CdGe2O2Cl2 [C2/m, #12] by r2SCAN+rVV10 => mean Ge-site bond distance (CN = 3) 2.043 Å
Cs4Au2AsP [Amm2, #38] by vdW-DF-cx => computed lowest direct bandgap 0.916 eV
Bi2OS2 [P21/c] by HSE06 => formation energy per atom -0.57 eV atom⁻¹
Nb-V compound Nb15V [Cmmm, #65] by r2SCAN => volume 17.7 Å^3/atom